First-principles data

## LiFe2OCl5 [Cm]
r2SCAN+U+rVV10 results
maximum local magnetic moment: 3.59 μ_B
net magnetization: 0.00 T
energetic preference for ferromagnetism over the lowest-lying alternative ordering: -193.2 meV per magnetic atom

## As3Ca2Mn2Pd [P6_3/mmc, no. 194]
DFT (r2SCAN) results
crystal density: 5.02 g/cm3
cohesive energy E_c: 3.89 eV atom⁻¹
DOS(E_F): 0.20 per eV per atom